| Crystal | Symmetry | Method | Remark | Enthalpy of mixing ΔH_mix from the Immm end members SrPb2Te3 and SrPb2Se3 [meV/atom] |
|---|---|---|---|---|
| SrPb2Te2Se | C2 | r2SCAN | - | 15.34 |
| Sr2Pb4Te3Se3 | C2/m | HSE12s | doubtful: it includes the strain energy of another functional's geometry | 19.97 |